Computed values

[r²SCAN] NiS2 (space group Pnnm): spin polarisation of a current along its best direction = 0.0 %, largest altermagnetic splitting = 0.00 eV, mean altermagnetic splitting = 0.000 eV, lead of the best altermagnetic order over the best other = -45.5 meV per magnetic atom
[r²SCAN] Ni3Se4 (space group Fd-3m): spin polarisation of a current along its best direction = 0.0 %, largest altermagnetic splitting = 0.00 eV, mean altermagnetic splitting = 0.000 eV, lead of the best altermagnetic order over the best other = -12.1 meV per magnetic atom
[r2SCAN+U] tetragonal AgNiFeF6 (space group P4_2nm): spin polarisation of a current along its best direction = 0.0 %, largest altermagnetic splitting = 0.00 eV, mean altermagnetic splitting = 0.000 eV, lead of the best altermagnetic order over the best other = -5.5 meV per magnetic atom
[r2SCAN+rVV10] tetragonal KOsO4 (space group I4_1/a): spin polarisation of a current along its best direction = 0.0 %, largest altermagnetic splitting = 0.00 eV, mean altermagnetic splitting = 0.000 eV
[r2SCAN+rVV10] Rb2FeScO4 (space group Pc): spin polarisation of a current along its best direction = 0.0 %, largest altermagnetic splitting = 0.00 eV, mean altermagnetic splitting = 0.000 eV, lead of the best altermagnetic order over the best other = -0.3 meV per magnetic atom
[r2SCAN+U] tetragonal FeClF2 (space group P4/mmm): spin polarisation of a current along its best direction = 0.0 %, largest altermagnetic splitting = 0.00 eV, mean altermagnetic splitting = 0.000 eV
[r2SCAN+U] triclinic NaMo2O2(PO4)(P2O7) (space group P-1): spin polarisation of a current along its best direction = 0.0 %, largest altermagnetic splitting = 0.00 eV, mean altermagnetic splitting = 0.000 eV
[r2SCAN+U] tetragonal TiF2 (space group P4_2/mnm): spin polarisation of a current along its best direction = 0.0 %, largest altermagnetic splitting = 0.00 eV, mean altermagnetic splitting = 0.000 eV, lead of the best altermagnetic order over the best other = -9.7 meV per magnetic atom
[r2SCAN+U] trigonal Li2CrO2F (space group P-3m1): spin polarisation of a current along its best direction = 0.0 %, largest altermagnetic splitting = 0.00 eV, mean altermagnetic splitting = 0.000 eV
[r2SCAN+U] monoclinic Tl2MnCrCl6 (space group P2_1/c): spin polarisation of a current along its best direction = 0.0 %, largest altermagnetic splitting = 0.00 eV, mean altermagnetic splitting = 0.000 eV, lead of the best altermagnetic order over the best other = -4.6 meV per magnetic atom
[r²SCAN] Co2FeInSe4 (space group I212121): spin polarisation of a current along its best direction = 61 %, largest altermagnetic splitting = 0.34 eV, mean altermagnetic splitting = 0.063 eV, lead of the best altermagnetic order over the best other = 14.4 meV per magnetic atom
[r2SCAN+U] CaNiPd3O8 (space group R-3m): spin polarisation of a current along its best direction = 0.0 %, largest altermagnetic splitting = 0.00 eV, mean altermagnetic splitting = 0.000 eV
[r²SCAN] orthorhombic K3Cu2O4 (space group Cmcm): spin polarisation of a current along its best direction = 0.0 %, largest altermagnetic splitting = 0.00 eV, mean altermagnetic splitting = 0.000 eV, lead of the best altermagnetic order over the best other = -2.1 meV per magnetic atom
[r2SCAN+U+rVV10] monoclinic CoTeO4 (space group P2_1/c): spin polarisation of a current along its best direction = 0.0 %, largest altermagnetic splitting = 0.00 eV, mean altermagnetic splitting = 0.000 eV, lead of the best altermagnetic order over the best other = -4.9 meV per magnetic atom
[r2SCAN+U] orthorhombic CsV2F6 (space group Imma): spin polarisation of a current along its best direction = 0.0 %, largest altermagnetic splitting = 0.00 eV, mean altermagnetic splitting = 0.000 eV, lead of the best altermagnetic order over the best other = -32.7 meV per magnetic atom
[r²SCAN] BaCuB2O5 (space group C2): spin polarisation of a current along its best direction = 0.0 %, largest altermagnetic splitting = 0.00 eV, mean altermagnetic splitting = 0.000 eV